ωB97M-V//r2SCAN+rVV10 gives the reaction Si-H* + Si(nPr)Cl3 → Si-Si(nPr)Cl2* + HCl (ligand exchange on a hydrogen-ended surface) on Si(100)-(2×1), with one H on each dimer atom (1.18 nm² cell) (remark: not checked against measurements) an energy of adsorption before reaction, with negative values for bound states of -0.47 eV, a reaction energy with both reactants and products at infinite separation of 0.41 eV, a reaction energy to the adsorbed product state, referenced to the separated reactants, before desorption of 0.20 eV and a desorption energy E_des (gaseous product) of 0.21 eV.

r2SCAN+rVV10 predicts that the etch step (*CH2)SiF2(CH3) + H2O(g) → *CH3 + SiF2(CH3)(OH)(g) (H2O breaking the last Si-C back bond) on α-cristobalite SiO2(101) slab terminated by 4.9 single Si–OH groups per nm² of surface (1.63 nm² cell) (remark: not checked against measurements) has an energy change on adsorption of the intact reactant (negative if bound) of -0.70 eV, an E_rxn (non-interacting products minus non-interacting reactants) of -0.70 eV, an energy of reaction for the most favourable site examined, with reactants and products at infinite separation of -0.77 eV, an E(adsorbed products) − E(separated reactants) of -1.17 eV and a desorption energy E_des of the volatile product of 0.47 eV.

HSE06-D3(BJ)//r2SCAN+rVV10 gives the ligand transfer F* + AlCl(CH3)2 → Cl* + AlF(CH3)2, which hands Cl to a top Hf atom (originally bonded to 5 F and 3 O; already with 2 Cl in place of as many F; already 2.8 Å from its original site) on fluorinated monoclinic HfO2(-111), with 18.3 F per nm² (1.31 nm² cell) (remark: not checked against measurements; the starting surface has a lower form; the surface is metastable, as it has a lower form) an energy of adsorption before the reaction step (negative if bound) of -1.39 eV, an energy of the separated products relative to the separated reactants of -0.11 eV, a reaction energy to the adsorbed products, referenced to the separated reactants, excluding desorption of -1.71 eV and a desorption energy of the product molecule of 1.60 eV.

ωB97M-V//r2SCAN+rVV10 predicts that the reaction GeCl2(g) + Cl* → GeCl3* (insertion in a surface bond) at a surface Ge atom next to Ge on Cl-terminated Si(001)-(2×1) (2.36 nm² cell) (remark: not checked against measurements) has an energy of adsorption before reaction, with negative values for bound states of -0.40 eV and a product energy referenced to the separated reactants of -0.67 eV.

RPBE//r2SCAN+rVV10 gives the reaction Mg(C5H5)2(g) → MgC5H5* + C5H5* (dissociative adsorption; MgC5H5 goes to the N atom and C5H5 to the Al atom) at two bonded surface atoms (bare Al and bare N) on bare AlN(10-10) surface (1.23 nm² cell) (remark: not checked against measurements; crowded by its periodic images) an energy of adsorption before reaction, with negative values for bound states of -1.40 eV.

rev-vdW-DF2//r2SCAN+rVV10 predicts that the ligand transfer F* + Al(CH3)3 → CH3* + AlF(CH3)2, which hands CH3 to a top Hf atom (originally bonded to 6 F) on (100) HfF4 surface (1.52 nm² cell) (remark: not checked against measurements) has an energy of adsorption before the reaction step (negative if bound) of -1.15 eV, an energy of the separated products relative to the separated reactants of 0.20 eV, a reaction energy to the adsorbed products, referenced to the separated reactants, excluding desorption of -1.38 eV and a desorption energy of the product molecule of 1.58 eV.

rev-vdW-DF2//r2SCAN+rVV10 predicts that the etch step *AlF2 + HF(g) → *AlF2-F + H (on 1 O) (HF splitting its H-F bond) on fluorinated α-Al2O3(0001), with 5.1 terminal F and 5.1 bridging F per nm² (1.37 nm² cell) (remark: not checked against measurements) has an energy change on adsorption of the intact reactant (negative if bound) of -0.74 eV.

ωB97M-V//r2SCAN+rVV10 gives the reaction AsH3(g) → AsH2* + H* (dissociative adsorption; AsH2 goes to the Ga atom and H to the As atom) at two bonded surface atoms (bare Ga and bare As) on clean GaAs(110) (1.35 nm² cell) (remark: not checked against measurements) an energy of adsorption before reaction, with negative values for bound states of -0.67 eV and a product energy referenced to the separated reactants of -0.73 eV.